DFT results

When a (010) slab of Zr₂Ti₃Si₄ (space group P2₁/c) (10.2 Å thick film) is calculated with PBEsol, the calculated band gap is 0.00 eV.